crystal; case; method; remark; stable charge with the Fermi level at the VBM of amorphous In2O3 [e]; stable charge with the Fermi level at the CBM of amorphous In2O3 [e]
Cu on In's site with added H near the interface of amorphous HfO2 on amorphous In2O3; 3.2 Å into the amorphous In2O3 from interface 1; HISS; "one site in one model; shallow levels aren't counted; includes a wider rearrangement of the stack; a more oxidized form may be more stable; its depth differs with its charge"; 4; 0.00